Q: What does r2SCAN give for BaY₂ZnO₅ in #140?
A: The magnetization M is 0.0 Bohr magnetons per atom.

Task: estimate the r2SCAN result for NiVO₄ in #63.
Answer: crystallographic density D_x 4.38 g/cm^3

Q: What does r2SCAN give for the (010) surface of Co₃Ga₂Ge in #65?
A: The work function Φ is 4.7 eV.

Task: estimate the PBEsol, with HSE06's band energies result for calcite-type InBO₃.
Answer: magnitude of the thermoelectric power α for hole doping of 10¹⁸ cm⁻³ within that model 670 μV/K and m*_DOS,h (HSE06 bands) 5.84 mₑ